DFT results

crystal & symmetry & case & theory & cell spin magnetic moment [Bohr magnetons] & highest spin moment of any atom [Bohr magnetons] \\
\hline
CaWO4 & C2/c & Sb substituting for W, 1 in 4 & WC & 1 & 0.123 \\